First-principles data

crystal	case	method	remark	result
amorphous Ga-Zn oxide (Ga:Zn = 1:1)	O atom (bonded to 1 Ga and 2 Zn; 3.59 Å from the defect) at an O vacancy with one H 2.8 Å away (charge -1; as H on metal; the missing O was bonded to 2 Ga and 1 Zn; the metals nearest to the vacant site are Ga at 1.5 Å, Zn at 1.9 Å, Ga at 2.1 Å, Zn at 3.3 Å and Ga at 3.4 Å)	HSE06 on r2SCAN geometries	such values missed their lab check; a learned potential made the glass; metals trap two of the electrons	NQCC C_Q for ¹⁷O 5.32 MHz
amorphous In-Ga-Zn oxide (In:Ga:Zn = 3:2:1)	O atom (neighbours Ga at 1.84 Å (which has 5 O), Ga at 1.87 Å (5 O), Zn at 1.94 Å (5 O); 2.4 Å from the defect) at interstitial H (charge -1; as H on metal; nearest metals In at 1.8 Å, Ga at 2.5 Å, Zn at 2.7 Å, In at 3.0 Å and Ga at 3.1 Å)	LAK on r2SCAN geometries	such values missed their lab check; a learned potential made the glass; usually not the lowest form at this charge	NQCC C_Q for ¹⁷O 5.06 MHz; EFG tensor asymmetry 0.44
a-GaZnO (Ga:Zn = 5:1)	O atom (bonded to 3 Ga; to 3 Ga and 1 Zn without the defect; 2.09 Å from the defect) at an O vacancy (charge +2; the missing O was bonded to 3 Ga; nearest metals Ga at 1.8 Å, Ga at 2.4 Å, Ga at 2.6 Å, Ga at 2.9 Å and Ga at 3.3 Å)	HSE06 on r2SCAN geometries	such values missed their lab check; a learned potential made the glass; includes a lasting rearrangement of the glass	NQCC C_Q for ¹⁷O 6.23 MHz
a-GaZnO (Ga:Zn = 2:1)	O atom (bonded to 2 Ga and 1 Zn; to 2 Ga without the defect; 3.55 Å from the defect) at an O vacancy holding one H (charge +1; as H on metal; the missing O was bonded to 2 Ga and 1 Zn; nearest metals Ga at 1.7 Å, Zn at 3.0 Å, Ga at 3.0 Å, Ga at 3.2 Å and Ga at 3.5 Å)	r²SCAN	such values missed their lab check; a learned potential made the glass; includes a lasting rearrangement of the glass	NQCC C_Q for ¹⁷O 5.97 MHz; EFG tensor asymmetry 0.40
amorphous In-Ga oxide (In:Ga = 1:5)	O atom (bonded to 1 In and 2 Ga at 1.82 to 2.16 Å), defect-free, quenched sample 7	LAK on r2SCAN geometries	such values missed their lab check; a learned potential made the glass	NQCC C_Q for ¹⁷O 5.36 MHz
a-InZnO (In:Zn = 2:1)	O atom (bonded to 3 In; to 3 In and 1 Zn without the defect; 3.60 Å from the defect) at two interstitial H from a split H2 (charge 0; as one H on metal and a hydroxyl; the metals nearest to either H are Zn at 1.6 Å, Zn at 2.4 Å, In at 2.5 Å, Zn at 2.6 Å and In at 2.7 Å)	HSE06 on r2SCAN geometries	such values missed their lab check; a learned potential made the glass; the sign means little, as η is near 1	NQCC C_Q for ¹⁷O -3.88 MHz
a-InGaO (In:Ga = 2:1)	O atom (bonded to 3 In and 1 Ga; 2.78 Å from the defect) at an O vacancy with one H 4.4 Å away (charge +1; as H on metal; the missing O was bonded to 1 In and 2 Ga; the metals nearest to the vacant site are Ga at 2.1 Å, Ga at 2.5 Å, In at 2.7 Å, In at 3.1 Å and Ga at 3.2 Å)	r²SCAN	such values missed their lab check; a learned potential made the glass	NQCC C_Q for ¹⁷O 2.62 MHz; EFG tensor asymmetry 0.59
a-InZnO (In:Zn = 1:5)	O atom (neighbours Zn at 1.99 Å (which has 4 O), Zn at 2.02 Å (4 O), Zn at 2.02 Å (4 O), In at 2.21 Å (5 O); 2.44 Å from the defect) at an O vacancy (charge +2; the missing O was bonded to 2 In and 2 Zn; nearest metals Zn at 2.0 Å, In at 2.4 Å, Zn at 2.6 Å, In at 2.9 Å and Zn at 3.3 Å)	r²SCAN	such values missed their lab check; a learned potential made the glass; the sign means little, as η is near 1	NQCC C_Q for ¹⁷O 3.61 MHz; EFG tensor asymmetry 0.93
amorphous In-Ga-Zn oxide (In:Ga:Zn = 1:1:2)	O atom (bonded to 2 In and 1 Ga; 2.82 Å from the defect) at interstitial H (charge +1; as a hydroxyl; nearest metals Ga at 2.5 Å, In at 2.6 Å, In at 2.7 Å, Ga at 2.9 Å and Zn at 3.0 Å)	HSE06 on r2SCAN geometries	such values missed their lab check; a learned potential made the glass	NQCC C_Q for ¹⁷O 5.59 MHz
a-In–Ga–Zn–O with cation ratio In:Ga:Zn = 1:4:1	O atom (bonded to 2 Ga and 1 Zn at 1.84 to 1.96 Å), melt-quench model no. 3, without defects	r2SCAN with semicore states	such values missed their lab check; a learned potential made the glass	NQCC C_Q for ¹⁷O 5.52 MHz
a-InGaO (In:Ga = 1:2)	O atom (bonded to 1 In and 2 Ga at 1.85 to 2.05 Å), melt-quench model no. 4, without defects	LAK on r2SCAN geometries	such values missed their lab check; a learned potential made the glass	NQCC C_Q for ¹⁷O 4.85 MHz
amorphous Ga-Zn oxide (Ga:Zn = 1:5)	O atom (neighbours Zn at 1.92 Å (which has 5 O), Zn at 1.94 Å (4 O), Ga at 1.95 Å (4 O), Zn at 2.02 Å (4 O); 3.64 Å from the defect) at interstitial H (charge -1; as H on metal; nearest metals Zn at 1.6 Å, Ga at 1.7 Å, Ga at 3.1 Å, Zn at 3.2 Å and Zn at 3.4 Å)	LAK on r2SCAN geometries	such values missed their lab check; a learned potential made the glass; usually not the lowest form at this charge	NQCC C_Q for ¹⁷O 1.58 MHz; EFG tensor asymmetry 0.52